According to r2SCAN, an O atom (bonded to 2 In and 1 Ga; 2.67 Å from the defect) at an O vacancy (charge +2; the missing O was bonded to 2 In and 1 Ga; nearest metals Ga at 2.3 Å, In at 2.5 Å, In at 2.6 Å, Zn at 2.9 Å and In at 3.1 Å) in amorphous In-Ga-Zn oxide (In:Ga:Zn = 3:2:1) (remark: such values missed their lab check; a learned potential made the glass) has an electric quadrupole coupling constant C_Q of the O-17 nucleus of 5.16 MHz and a quadrupolar asymmetry of 0.29.
At the HSE06 level, a fluorine-on-selenium substitution (F_Se) in MgZnSe2 (P-4m2) (an ordered alloy, with the pure elements as reservoirs) (remark: not checked against measurements) shows a midgap formation energy of -2.40 eV, an energetically most favorable charge state, Fermi level halfway between VBM and CBM of 1 e, a defect formation energy at the valence band maximum (q = +1) of -3.87 eV and a defect formation energy at the valence band maximum (q = -1) of 1.17 eV.
At the HSE06 ΔSCF on r2SCAN+rVV10 geometries level, a C atom (in a molecule with no bond to the surface; bonded to H, 2 C and Hf; one of 5 alike) of intact adsorbed HfCp(NMe2)3 on (101)-oriented α-cristobalite SiO2 with surface concentrations of 2.4 × 10¹⁴ OSi(CH3)3/cm² and 2.4 × 10¹⁴ OH/cm² (coverage 0.61 per nm²) (remark: its lab check passed, but had no case like this; one of several forms of this termination) shows an EB(C 1s) (adsorbate-free surface E_vac = 0, calibrated to one experimental line) of 289.30 eV.
At the ωB97M-V//ωB97X-D3(BJ) level, the gas-phase dissociation Te(NH2)(NHtBu) → Te(NH2) + NHtBu (remark: not checked against measurements) shows a ΔE_diss(0 K) of 2.12 eV.
According to HSE06 on r2SCAN geometries, Ge on Al's site at the Al core of the 30° Shockley partial in AlSb (F-43m) (Burgers vector 1/6⟨112⟩, line along ⟨110⟩, glide plane (111), core structure: glide set, with its core atoms paired along the line, one defect per 17.5 Å of line) (remark: the same calculation in r2SCAN missed its lab check in Si; includes the potential of a charged line, which depends on the cell) has a segregation energy to the dislocation for charge state +1, sign chosen so that positive means attraction of 0.90 eV.
According to harmonic transition-state theory on optB88-vdW//rev-vdW-DF2, Co(CH2CHCH2)(CO)3* → Co(CO)3* + CH2CHCH2* on Co/Si-terminated CoSi(100) with 14.1 Si/nm² preadsorbed (1.56 nm² cell) (remark: the same calculation in rev-vdW-DF2 missed its lab check on clean surfaces' barriers; the surface itself rearranges; the barrier may be far too high, as the path may not begin at the reactant's lowest pose; DFT didn't follow the whole path; may be too fast, as any rise to the separated fragments isn't counted) has a log10 of the forward rate constant in s⁻¹ at 200 °C of 3.0, a log10 of the forward rate constant in s⁻¹ at 300 °C of 5.0 and a log10 of the forward rate constant in s⁻¹ at 400 °C of 6.4.
At the r2SCAN level, an In atom (with a share of the trapped electrons; neighbours O at 2.14, 2.18, 2.19 and 2.24 Å; nearest metal In at 3.04 Å; 4.88 Å from the defect) at interstitial H (charge -1; as a hydroxyl; nearest metals In at 2.3 Å, In at 2.7 Å, In at 2.7 Å, In at 2.8 Å and In at 3.1 Å) in amorphous-phase In2O3 (remark: not checked against measurements; a learned potential made the glass; it may ionize in a larger cell; metals trap two of the electrons, and in HSE06 such forms are almost never as stable as charge +1; includes a lasting rearrangement of the glass; without the cell's charged background, about 0.2 eV higher per unit of positive charge; with the core hole its sign may differ) shows an initial-state In 1s binding energy relative to the average for indium in the defect-free film of 0.24 eV and an initial-state In 1s core-level binding energy shift relative to the same atom in the defect-free structure of 0.68 eV.
At the harmonic transition-state theory on rev-vdW-DF2 level, CH3F* → CH3* + F* on Hf/N-terminated HfN(100) (remark: this method missed its lab check on barriers; a structure isn't fully relaxed) shows a log10 of the forward rate constant in s⁻¹ at 200 °C of 10.5, a log10 of the forward rate constant in s⁻¹ at 300 °C of 11.0, a log10 of the forward rate constant in s⁻¹ at 400 °C of 11.3, a log10 of the reverse reaction rate per site in s⁻¹ at unit coverages and 300 °C of -17.2 and a log₁₀ of the surface reaction probability per collision from the gas phase at 300 °C of -0.4.
At the RPBE level, GaN (F-43m) (in tension along [111], other stresses relaxed) (remark: the same calculation in r2SCAN missed its lab check) shows an ideal tensile strength (ITS, first local maximum in true stress) of 26.2 GPa.
According to HSE06, the carbon-germanium pair (C_O–Ge_Zr) in monoclinic ZrO2 (P21/c) (in its lowest form at each charge) (remark: not checked against measurements) has a lowest diagonal component of the elastic dipole tensor in its principal axes, for charge state +4 and a Fermi level at the valence band edge (positive if it swells the crystal) of 0.3 eV, a median eigenvalue of Pij for q = +4 and EF = Ev (positive = lattice expansion) of 11.0 eV and a maximum eigenvalue of the elastic dipole tensor Pij for q = +4 and EF = E_VBM (positive = expansive) of 24.5 eV.
According to RPBE//r2SCAN+rVV10, the reaction HBr(g) → HBr(surface, split or whole) on 0.9 HBr nm⁻² on initially bare 4H-SiC(11-20) (1.07 nm² cell) (remark: r2SCAN+rVV10 missed its lab check on metals) has a mean reaction energy between zero coverage and this coverage of -2.71 eV.
At the r2SCAN on r2SCAN+rVV10 geometries level, intact adsorbed NbCl5 on Ru(0001), with a quarter layer of O in hcp hollows (2×2) (coverage 0.99 per nm²) shows a work function after adsorption of 5.85 eV.
At the DD-PBE0 on HSE06 geometries level, Au on Al's site in wurtzite AlN (P63mc) (charge +1, spin 3/2, about C3v symmetry, nucleus: Al with 4 N at 1.87 to 1.89 Å, 3.17 Å from the atom with the most spin, mean of 6 alike) shows a spin density integrated over the atom's Voronoi cell of 0.006 electrons.
According to r2SCAN, the vacancy-hydrogen pair (Va_Al–H_i) in rhombohedral LaAlO3 (R-3c) (charge -2, atom: O with 1 Al at 1.81 Å and 4 La at 2.39 to 2.77 Å, 2.0 Å from the defect) has a ground-state Bader charge of O of -1.46 e and an O Bader charge variation ΔQ with respect to the perfect lattice of 0.09 e.
At the r2SCAN with half a core hole level, an O atom (neighbours Ga at 1.85 Å (which has 4 O), Zn at 1.90 Å (4 O), Zn at 1.91 Å (4 O)) in amorphous indium gallium zinc oxide with an atomic ratio of In:Ga:Zn = 1:3:2 (defect-free, quenched sample 6, 1 eV broadening, energy scale calibrated to ZnO's measured peak) (remark: such values missed their lab check; a learned potential made the glass) shows an O K-edge NEXAFS peak position (5th of 5) of 546.9 eV.
At the HSE06 level, O interstitial near the amorphous HfO2/amorphous Al2O3 interface (5.8 Å into the amorphous HfO2 from interface 1, bonded to 3 Hf + 1 O at charge +2, bonded to 4 Hf at charge -2) (remark: one site in one model; the defect moves or rebonds away from this site; its depth differs with its charge) shows a total spin magnetic moment (q = -2) of 0.00 μ_B, a nearest-neighbor distance of the O atom, to Hf, charge state -2 of 2.099 Å and an intrinsic atomic orbital charge, O atom, q = -2 of -0.81 e.